Calculated properties

Formula, Symmetry, Functional, Formation energy [eV/atom], experimental value
IrN3F2, Fdd2, r2SCAN+rVV10, -0.7, -
calcium rhodium silicide (CaRhSi), P4/nmm, r2SCAN meta-GGA, -0.9, -
GaAsO4, P2/c, r2SCAN meta-GGA, -1.6, GaAsO4 (P3121): formation enthalpy = -240.6 kcal/mol (298 K)
Sc5Pd4Pt5ZnSn4, R3m, r2SCAN meta-GGA, -1.0, -
zirconium nitride (Zr32N43), Cm, r2SCAN meta-GGA, -1.8, -
MoRe16OsAs42, Cm, r2SCAN+rVV10, -0.1, -
Zr4Tl2C2N, R-3m, r2SCAN meta-GGA, -0.9, -
Hg2Co12Si16O41Cl8, Cm, r2SCAN+U+rVV10, -2.3, -